SrDy2S4 (Pnma): theory against experiment

Density
- measured: 5.29 g/cm³ (CaFe2O4 type, X-ray density)
- calculated, r2SCAN: 5.23 g/cm³